{"compound": "SrIn2I4", "space_group": "C2/m", "system": "at 4 GPa", "method": "r2SCAN meta-GGA", "static dielectric constant ε_0": 21.8}
{"compound": "RhNaRb2F6", "space_group": "Fm-3m", "method": "DFT (PBEsol)", "remark": "without LO-TO splitting", "top zone-centre optical mode [1/cm]": 543}
{"compound": "AuSnSb", "space_group": "P3m1", "system": "at 1.5 GPa", "method": "MS-PBEl", "cell volume per atom [A^3/atom]": 24.1}
{"compound": "Pb3Mg3Se5Te", "space_group": "P3m1", "method": "r2SCAN meta-GGA", "cell volume per atom [A^3/atom]": 33.0}